Sulfur on an arsenic site at an antiphase domain boundary lying on (110) in AsIn (space group F4̄3m) (after shear displacement parallel to the boundary plane, starting from the ideal structure, defect charge q = +1) was studied in r2SCAN, where its net atomic charge of S from Bader analysis, site nearest the fault plane equals -0.83 e, its d_NN(S), site closest to fault plane equals 2.352 Å, its net atomic charge of S from Bader analysis, far from the fault equals -0.99 e and its shortest bond length of S in the bulk-like region away from the fault equals 2.668 Å.
Within r2SCAN, S trapped at a vacancy in W (space group Im-3m) (S next to 9 W) is found to have a S Bader charge of -0.96 e and a S Bader volume of 15.5 Å^3.
An S atom (in C4H9S; bonded to C, and to 3 Ru of the surface) of reacted BuSH (split into C4H9S (on Ru) and H (on Ru)) on pristine ruthenium (0001) substrate (coverage = 0.99/nm2) was studied in r2SCAN on r2SCAN+rVV10 geometries (remark: other products may be lower), where its S Bader charge (ground state) equals -0.33 e, its atoms-in-molecules (AIM) charge on S with the core vacancy present and its charge counted equals -0.36 e and its number of electrons gained by the adsorbate on core-hole formation from Bader analysis, which overestimates the charge transfer equals 0.89.
An S atom (bonded to H and C, and to Ni of the surface) of intact adsorbed BuSH on bare NiAl(110) surface (coverage = 1.08/nm2) was studied in r2SCAN on r2SCAN+rVV10 geometries, where its S Bader charge (ground state) equals 0.01 e, its atoms-in-molecules (AIM) charge on S with the core vacancy present and its charge counted equals -0.15 e and its number of electrons gained by the adsorbate on core-hole formation from Bader analysis, which overestimates the charge transfer equals 0.62.
Within r2SCAN, the (S_O–Fᵢ) defect complex in monoclinic HfO₂ (space group P2₁/c) (charge +1, on the O site with 3 Hf at 2.04 to 2.14 Å, atom: S with 1 O at 1.72 Å and 5 Hf at 2.39 to 3.10 Å, part of the defect) is found to have a net Bader charge on S in the ground state of -0.08 e.
Within r2SCAN on r2SCAN+rVV10 geometries, an S atom (in F2S; bonded to 2 F, and to O of the surface) of reacted SF4 (split into F2OS (with O from the slab, with no bond to the surface), HF (with H from the slab, with no bond to the surface) and F (on Al)) on amorphous Al₂O₃ surface with OH at an areal density of 7.2 nm⁻² (coverage = 0.90/nm2) (remark: one small patch, and a learned potential made the glass; the surface is metastable, as it has a lower form; other products may be lower) is found to have a S Bader charge (ground state) of 2.62 e.
Ti_Mo in 2H-MoS₂ (space group P6₃/mmc) (2H polytype, at the measured lattice, charge -2, atom: S with 1 Ti at 2.40 Å and 2 Mo at 2.41 Å, 2.4 Å from the defect) was studied in r2SCAN, where its net Bader charge on S in the ground state equals -0.74 e and its defect-induced change in the Bader charge on sulfur equals -0.12 e.
Within r2SCAN on r2SCAN+rVV10 geometries, an S atom (bonded to 3 O and C) of intact adsorbed MeSO3H on pristine molybdenum (110) substrate (coverage = 0.89/nm2) (remark: at best metastable, as a reacted form is lower) is found to have a S Bader charge (ground state) of 3.11 e, an atoms-in-molecules (AIM) charge on S with the core vacancy present and its charge counted of 2.14 e and a number of electrons gained by the adsorbate on core-hole formation from Bader analysis, which overestimates the charge transfer of 0.64.
An S atom (in C2H5S; bonded to C, and to La of the surface; accepting 4 H bonds from O) of reacted EtSH (split into C2H5S (on La) and H (on O)) on (0001) face of hexagonal-phase La₂O₃ after hydroxylation, with OH at an areal density of 10.0 nm⁻² (coverage = 0.83/nm2) was studied in r2SCAN on r2SCAN+rVV10 geometries (remark: one of several forms of this termination; the surface is metastable, as it has a lower form; other products may be lower), where its S Bader charge (ground state) equals -0.67 e.
Within r2SCAN, migration of the S interstitial in NTi (space group Fm3̄m) (S on the N site with that atom kicked out in the ground state, at the highest saddle point for 3D diffusion, where S has 2 N and 2 Ti neighbors) is found to have a S Bader charge of -0.06 e and a S Bader volume of 11.0 Å^3.
Within r2SCAN on r2SCAN+rVV10 geometries, an S atom (in F3S; bonded to 3 F, and to Si of the surface) of reacted SF6 (split into F3S (on Si) and 3 × F (on Si)) on bare Si(100) p(2×2) surface with tilted dimers (coverage = 0.85/nm2) (remark: other products may be lower) is found to have a S Bader charge (ground state) of 1.21 e.
Within r2SCAN on r2SCAN+rVV10 geometries, an S atom (bonded to 2 Ru and Al of the surface) of reacted H2S (split into S (on Al and Ru) and 2 × H (on Ru)) on bare RuAl(110) surface (coverage = 1.00/nm2) (remark: other products may be lower) is found to have a S Bader charge (ground state) of -0.74 e, an atoms-in-molecules (AIM) charge on S with the core vacancy present and its charge counted of -0.62 e and a number of electrons gained by the adsorbate on core-hole formation from Bader analysis, which overestimates the charge transfer of 0.88.